Calculations on monoclinic Ti5NbC4 (C2/m) with r2SCAN meta-GGA yield a volumetric mass density of 5.13 g/cm³.

Calculations on monoclinic Ni8SbAs2 (C2/m) with r2SCAN meta-GGA yield a volumetric mass density of 9.19 g/cm³.